[BEEF-vdW] La3Ga6SiGe5 in R3 (remark: doubtful: it includes the strain energy of another functional's geometry): energy of mixing ΔE_mix (reference states: LaGa2Ge2 and LaGa2Si2, both in space group P-3m1) = 0.158 meV/atom